First-principles data

CuCrW2O8 in No. 15 / r2SCAN+U / energy of formation -2.02 eV/atom
Pb2InAlS5 in Cmc21 / DFT (r2SCAN) / energy of formation -0.87 eV/atom